| formula | space group | case | functional | remark | magnetic moment per atom [μB per atom] |
|---|---|---|---|---|---|
| V2FePt3 | Cmmm | (010) surface, 5.7 Å film | HISS | not the ground state | 1.58 |
| orthorhombic Ti2FeIr2PdZnGa | I2_12_12_1 | - | HISS | - | 0.23 |
| Fe4CoPt3 | I4/mmm | (100) surface, 9.4 Å film | PBEsol | - | 1.77 |
| hexagonal CoPt2(10-10) slab | P-62m | 6.3 Å slab | PBEsol | - | 0.97 |